Simulation summary

At the HSE06 level, Ti3Al in P63/mmc (-1.2% biaxial strain in the (10-10) plane) shows a theoretical electronic band gap of 0.0 eV. When unstrained Ti3Al (P63/mmc) is measured, the band gap is 0 eV (metallic, no gap). According to PET-OMAD-S (machine-learned potential), monoclinic Sn₄Cu₂Ag in C2/m, no. 12 has an atomic volume of 20 Å³ per atom.